Simulation summary

CrRh$_6$Ga (P4/mmm) was studied in DFT-r2SCAN, where its Drude plasma energy ħΩ_p equals 4.47 eV, its root-mean-square Fermi velocity equals 3.53 ×10⁵ m/s, its ρ·λ equals 9.76 ×10⁻¹⁶ Ω m², its ħω_p,min equals 3.24 eV, its max. plasma freq. equals 4.97 eV and its figure of merit ρλ along the optimal transport axis equals 7.91 ×10⁻¹⁶ Ω m².
Ti3MoGa (Cmcm) was studied in DFT-r2SCAN, where its Drude plasma energy ħΩ_p equals 2.47 eV, its root-mean-square Fermi velocity equals 1.92 ×10⁵ m/s, its ρ·λ equals 17.7 ×10⁻¹⁶ Ω m², its ħω_p,min equals 2.03 eV, its max. plasma freq. equals 2.72 eV and its figure of merit ρλ along the optimal transport axis equals 15.7 ×10⁻¹⁶ Ω m².
YMg$_2$Zn (Cmcm) was studied in DFT-r2SCAN, where its Drude plasma energy ħΩ_p equals 3.72 eV, its root-mean-square Fermi velocity equals 5.37 ×10⁵ m/s, its ρ·λ equals 19.8 ×10⁻¹⁶ Ω m², its ħω_p,min equals 2.90 eV, its max. plasma freq. equals 4.64 eV and its figure of merit ρλ along the optimal transport axis equals 12.8 ×10⁻¹⁶ Ω m².
Within DFT-r2SCAN, Y2Pt6P (R-3m) is found to have a Drude plasma energy ħΩ_p of 4.50 eV, a root-mean-square Fermi velocity of 6.95 ×10⁵ m/s, a ρ·λ of 17.8 ×10⁻¹⁶ Ω m², a ħω_p,min of 3.93 eV, a max. plasma freq. of 5.47 eV and a figure of merit ρλ along the optimal transport axis of 12.7 ×10⁻¹⁶ Ω m².